Calculated properties

free-standing (111) slab of polar orthorhombic (Pca21) HfO2 with 2 cation layers, polarization along c, fluorine substituted for oxygen 2:1 on both surfaces, 4 O replaced per surface per 45 Å² cell
functional: HSE06 on r2SCAN+rVV10 geometries
remark: not checked against measurements; it may have no barrier to the lower form; only metastable; the k-mesh can miss a band edge
electron affinity E_vac − EC (bulk EC, surface with positive bound polarization charge): 4.57 eV
χ (bulk CBM, P⁻ surface): 5.02 eV

a free-standing (100) film of 8 cation layers cut from tetragonal (P42/nmc) Hf0.5Zr0.5O2, indexed on a 3.6 × 3.6 × 5.2 Å cell, Hf and Zr in alternate planes, with 1 × (O replaced by NH) on each face per 37 Å² cell
functional: r2SCAN+rVV10
remark: not checked against measurements; it may have no barrier to the lower form; sensitive to the arrangement of H; only metastable; the k-mesh can miss a band edge
depth of the bulk conduction band minimum below the mean vacuum level of the two faces: 1.77 eV